| Formula | Space group | Method | Formation energy from the elements [eV per atom] |
|---|---|---|---|
| tetragonal Li2MgF4 | P4_122 | r2SCAN+rVV10 | -3.49 |